DFT results

1. Sb$_{6}$TeSe$_{3}$ in Pm, #6, under biaxial strain of +1.2% in the (100) plane: DFT (r2SCAN) computed electronic band gap 0.00 eV
2. Ga$_{7}$AlS$_{8}$ in P3m1, #156: HSE06+D3(BJ) computed electronic band gap 2.00 eV
3. Cs$_{2}$CoSeSF in Cm, #8, uniaxial strain ε = +2% along [11$\bar{2}$0]: SCAN0 computed electronic band gap 2.85 eV
4. Co in Fm-3m, spins parallel: optB88-vdW+SOC computed electronic band gap 0.00 eV; vs expt.: Co (A1, Fm-3m): band gap 0 eV (metallic, no gap)
5. C$_{8}$H$_{12}$N$_{4}$ in P$\bar{1}$, #2, P = 2 GPa: r2SCAN+D3(BJ) computed electronic band gap 3.22 eV
6. Ag$_{5}$Pd$_{5}$Sn$_{2}$ in Pmm2, #25, Pmm2 ordering, 58% unlike pairs: DFT (r2SCAN) computed electronic band gap 0.00 eV
7. PuPt$_{3}$ in Pm$\bar{3}$m, #221: HSE12s computed electronic band gap 0.00 eV; vs expt.: band gap 0 eV (AuCu3 type, metallic, no gap)
8. AlB$_{2}$N$_{2}$Sb in P3m1, #156: DFT (PBEsol) computed electronic band gap 0.00 eV
9. Au$_{2}$MoO$_{4}$ in Fd$\bar{3}$m, #227: PBE0 computed electronic band gap 2.70 eV
10. Ca$_{5}$PdCu$_{4}$ in P4/mmm, #123, at the lattice parameters of Ca$_{5}$PdAg$_{4}$: OFR2 computed electronic band gap 0.00 eV
11. MgCdSe$_{2}$ in I$\bar{4}$2d, #122: r2SCANh computed electronic band gap 2.67 eV
12. TiNiAl$_{3}$ in P3m1, #156, at the lattice parameters of TiAgAl$_{3}$: PBEsol+DMFT computed electronic band gap 0.00 eV